Simulation summary

Calculations on interstitial Rh in 4H-SiC [P63mc] (4H polytype, charge 0, spin 1/2, about C1 symmetry) with r2SCAN on HSE06 geometries yield a net spin on all the C atoms of 0.65 electrons, a net spin on all the Rh atoms of 0.24 electrons and a net spin on all the Si atoms of 0.12 electrons.